formula, symmetry, case, functional, remark, result, experiment
ScInGaN3, P3m1, "neutral In-on-Ga antisite, 24-atom cell, from the pure elements", SevenNet-0 (machine-learned potential), -, defect formation energy 0.81 eV, -
monoclinic LiNiO2, C2/m, -, DFT-PBEsol, -, lattice parameter along the a axis 5.092 Å; unit cell dimension b 2.787 Å; cell parameter along the c axis 5.016 Å; mass per unit volume 4.901 g/cm³; average distance from each atom to its closest neighbor 1.943 Å; angle β between the conventional lattice vectors a and c 111.7 deg, "LiNiO2 (rhombohedral CsCl2I type, R-3m): density 4.81 g/cm³"
rhombohedral BiSb3, R3m, "(11-20)-oriented surface, 8.8 Å film", DFT-PBEsol, -, IP 4.31 eV, -
orthorhombic NiCu2, Immm, "(1 0 0)-oriented surface, 3.7 Å film", DFT-PBEsol, -, E_vac − EF 4.60 eV, -
orthorhombic YSc2In2N5, Immm, -, DFT-PBE, -, computed band gap 1.20 eV, -
tetragonal In2PAs, I-42d, "(1 1 0)-oriented surface, 6.4 Å film", PET-OMat-S (machine-learned potential), -, specific surface energy 0.54 J/m2, -
B11 TiAg, P4/nmm, "(1 0 0)-oriented surface, 7.2 Å film", DFT-PBEsol, -, E_vac − EF 3.70 eV, -
rhombohedral MgZnSe2, R3m, -, DFT-PBEsol, -, average electron effective mass 0.13 m_e, -
ZnO, -, "slab model of the (10-10) surface, about 11 Å thick, with Cd for the outermost Zn", PBE0@PBE, -, IP 6.87 eV, -
rhombohedral MgCdSn2O6, R3, "substitutional Al on the Sn site (site 1 of 2), 25% Al", r2SCANh, -, computed max. energy gap near EF 2.928 eV; computed E_gap (HOMO-LUMO) 0.000 eV; net spin magnetisation per cell 1 μB; maximum local spin moment 0.129 μB, -
beta-Ag2Te, P21/c, "(001) surface, 7.7 Å film", DFT-PBE, -, electron affinity 3.89 eV, -
hexagonal TlGaSeTe, P-6m2, "substitutional Cd on the Ga site, 1 in 8", revPBE+D3(BJ), doubtful, net spin magnetisation per cell 0.000 μB; maximum local spin moment 0.000 μB, -
wurtzite MgTe, -, "neutral Te vacancy, 36-atom cell, Mg-rich", revPBE+D3, doubtful: it includes the strain energy of another functional's geometry, defect formation energy 2.15 eV, -
Cd2SnO4, Pbam, "(010) surface, 10.0 Å film", DFT-PBEsol, -, specific surface energy 0.92 J/m2, -
hexagonal CoAl, P-6m2, "(11-20)-oriented surface, 6.8 Å film", DFT-PBEsol, -, E_vac − EF 4.26 eV, -
InSb, -, "(100) film, about 12 Å thick, with P for the outermost Sb", DFT (r2SCAN), -, density of states N(E) averaged over approximately EF ± 0.2 eV 0.417 states/eV per atom, -